Simulation summary

PBE+D3(BJ) predicts that a free-standing 2D crystal of In2GaSe3 (Cm, No. 8) (2 layers thick) (remark: doubtful) has an ionization potential (IP) of 5.46 eV.

GGA-PBE gives a neutral Te vacancy (6-fold site) in a sheet of GeBi2Se2Te2 (28-atom cell) (remark: doubtful) an ionization potential (IP) of 5.14 eV.